Simulation summary

compound	space group	system	method	adsorption energy of CO in the RPA [eV]
(001) La2Pd5Si2 surface	P4/mmm	-	RPA, on RPBE's structures	-1.09
rock-salt HfN	Fm-3m	(100) surface, sites: 2	RPA, on RPBE's structures	-0.79
(0001) Ta4Au2C3 surface	P-3m1	sites: 2	RPA, on RPBE's structures	-0.39
(001) Pd2PtAl6 surface	I4/mcm	-	RPA, on RPBE's structures	-0.91
(0001) RePt3 surface	R-3m	sites: 2	RPA, on RPBE's structures	-0.94
(10-10) SmPd2Al3 surface	P6/mmm	-	RPA, on RPBE's structures	-0.84
(100) RhInSn surface	Fmmm	sites: 2	RPA, on RPBE's structures	-0.89
(001) zirconium diarsenide surface	P4/nmm	sites: 2	RPA, on RPBE's structures	-0.41
TiMoGa6	I41/amd	(001) surface	RPA, on RPBE's structures	-1.53
AgCuSiSe3	Cc	(010) surface, sites: 1	RPA, on RPBE's structures	-0.38
(001) Zr5Ir3Au7 surface	Cmcm	-	RPA, on RPBE's structures	-1.67
(0001) Ti2TaAl2C2 surface	R-3m	sites: 2	RPA, on RPBE's structures	-0.67